DFT results

Task: estimate the r²SCAN result for the (11-20) surface of SrLaAg2Ge2 (space group P-3m1) (9.1 Å film).
Answer: density of states N(E) averaged over approximately EF ± 0.2 eV 0.641 states/eV per atom